Calculated properties

formula & symmetry & case & theory & mean distance to the nearest neighbour [Å] & shortest distance from Pt to its first shell of neighbours [Å] & longest distance from Pt to its first shell of neighbours [Å] \\
\hline
PtH$_{4}$ & I4$_{1}$md & +2% biaxial strain in the (001) plane, other dimensions held & PBEsol & 1.615 & 1.562 & 1.845 \\